First-principles data

According to r²SCAN+U, with HSE06's ε∞, monoclinic MnTiSiO₅ [C2/c, no. 15] has a highest optical phonon frequency for q → 0 including the nonanalytic term of 1031 cm^-1.
At the r²SCAN level, the orthorhombic PrFeO₄ (150) surface [Cmc2₁, no. 36] (remark: perhaps lowered by a distortion) shows an E_surf of 1.28 J m⁻².